Calculated properties

Formula  System  Functional  Remark  Result
Cl interstitial in an amorphous Ga-Zn mixed oxide (Ga:Zn = 2:1 by moles of metal)  at a site where it rests at charge -1 as a chloride ion, with Cl bonded to Ga at 2.36 Å, Fermi level at the conduction band minimum, against ½Cl2  HSE06 (relaxed in HSE06)  a learned potential made the glass; not checked against measurements; one site in one model  formation energy in charge state -1 -1.71 eV
Ir(EtCp) adsorbed on Al/Ir-terminated IrAl(110)  -  RPBE//rev-vdW-DF2  the same calculation in rev-vdW-DF2 missed its lab check  energy of formation from Ir(s), CH4(g) and H2(g) 8.03 eV
vacant W site on the (310) facet of bcc W  larger supercell (156 sites), unreconstructed surface  r2SCAN  not checked against measurements  energy of formation, E_f, measured from the bulk 0.24 eV
cyclo-CCHCHCHCHCH adsorbed on Ir(111)  -  RPBE//rev-vdW-DF2  the same calculation in rev-vdW-DF2 missed its lab check  formation energy relative to CH4(g) and H2(g) 7.48 eV
CHCCHC adsorbed on Si-terminated HfSi(210) (axes b < c < a)  -  rev-vdW-DF2  this method missed its lab check  formation energy relative to CH4(g) and H2(g) 5.08 eV
CF2C(O)CC(CF)O_ads on copper (111)  -  RPBE//rev-vdW-DF2  the same calculation in rev-vdW-DF2 missed its lab check  E_form using H2O, CH4, HF and H2 gases as references 14.11 eV
CHCHCHCC adsorbate on CoSi2(111), Si-terminated  -  r2SCAN+rVV10//rev-vdW-DF2  the same calculation in rev-vdW-DF2 missed its lab check  formation energy relative to CH4(g) and H2(g) 7.34 eV
cyclo[CH2CH2CH2CH2CH2CH] adsorbed on RuSi(110) (CsCl structure) with mixed Ru/Si termination  -  rev-vdW-DF2  this method missed its lab check  formation energy relative to CH4(g) and H2(g) 4.01 eV
adsorbed CH3CH on Si-terminated tetragonal MoSi2(112)  -  rev-vdW-DF2  this method missed its lab check  formation energy relative to CH4(g) and H2(g) 1.16 eV
HCOO on Cp-precovered Mo(110) (2.3 Cp/nm²)  in-plane cell area 1.75 nm²  r2SCAN+rVV10//rev-vdW-DF2  the same calculation in rev-vdW-DF2 missed its lab check on clean surfaces  formation energy referenced to gas-phase H2O, CH4 and H2 -0.22 eV
absorbed moisture (a single H2O, molecular or as two -OH groups) in amorphous indium-gallium-zinc oxide with a metal atom ratio of 3:2:1  at a site beside a void where it rests at charge 0 as two hydroxyls, with O bonded to Ga at 1.88 Å, In at 2.24 Å, and O bonded to Ga at 1.98 Å, In at 2.19 Å, In at 2.37 Å, Fermi level at the conduction band minimum, against water vapour  r2SCAN  a learned potential made the glass; not checked against measurements, and a related check on crystals missed; without dispersion; one site in one model  formation energy in charge state 0 -1.27 eV
atomic Rh adsorbed on Rh(111) precovered with 3.0 PF3 per nm²  in-plane cell area 1.01 nm²  r2SCAN+rVV10//rev-vdW-DF2  the same calculation in rev-vdW-DF2 missed its lab check on clean surfaces; the slab's lower magnetic state isn't used  formation energy against Rh(s) 1.55 eV; coverage-induced change in adsorption energy from the clean surface (positive if weaker) -0.07 eV
NH2/HfN(100) with mixed Hf/N termination  -  r2SCAN+rVV10//rev-vdW-DF2  the same calculation in rev-vdW-DF2 missed its lab check; the program warned about an electronic state  formation energy relative to NH3(g) and H2(g) -1.34 eV
F interstitial in an amorphous In-Ga mixed oxide (In:Ga = 1:1 by moles of metal)  fluoride site in the -1 state, F bound to 2 Ga (1.94, 1.97 Å), EF at the CB edge, ref. ½F2  HISS  a learned potential made the glass; not checked against measurements; one site in one model  formation energy in charge state -1 -3.41 eV
peroxo species hosting self-trapped holes (charge state +2) in amorphous In-Ga-Zn-O (cation composition 2:1:2)  on atoms within a few Å of an O site at the top of the valence band, originally bonded to In at 2.06 Å, In at 2.08 Å, Zn at 2.09 Å, Zn at 2.20 Å, Fermi level at the conduction band minimum, against the perfect film  DD-PBE0  a learned potential made the glass; not checked against measurements, and a related check on crystals missed; one site in one model  formation energy in charge state +2 4.01 eV
an O vacancy in amorphous Ga-Zn oxide (Ga:Zn = 1:5)  mean over sites, Fermi level at the conduction band minimum, against ½O2  r2SCAN  a learned potential made the glass; not checked against measurements  formation energy in charge state +2 3.78 eV; formation energy in charge state 0 3.57 eV